First-principles data

DFT-r2SCAN predicts that Rh2NiSe4 (Fd-3m) has a computed energy gap of 0.0 eV.
DFT-r2SCAN predicts that La15MgIn4 (P4/mmm) has a compression modulus of 35 GPa.